Simulation summary

HSE06 on r2SCAN geometries predicts that an O atom (bonded to 2 In and 2 Zn; 3.44 Å from the defect) at an O vacancy (charge 0; the missing O was bonded to 2 Ga and 1 Zn; nearest metals Ga at 2.3 Å, Zn at 2.7 Å, Ga at 3.1 Å, Ga at 3.2 Å and Zn at 3.5 Å) in InGaZnO4 in the amorphous phase (remark: such values missed their lab check; a learned potential made the glass; includes a lasting rearrangement of the glass) has a ¹⁷O quadrupolar coupling constant C_Q of 2.58 MHz.